First-principles data

compound & case & theory & bond length F-Si (at the defect, 64-site cell, one k-point) [Å] & net spin moment [μB] \\
\hline
elemental silicon (Si) & Sn–F complex (Sn$_\text{Si}$–F$_\text{i}$), charge state -1, C_3v symmetry & r²SCAN & 1.804 & 0 \\